First-principles data

Compound	Symmetry	Functional	c33 [GPa]	c44 [GPa]	c66 [GPa]	experiment
rock-salt EuSe	Fm-3m	DFT (LDA)	159	24.9	24.9	C44 22.8 GPa (cubic, 77 K)
Ca4GdO(BO3)3	Cm	DFT-r2SCAN	167	28.9	52.6	-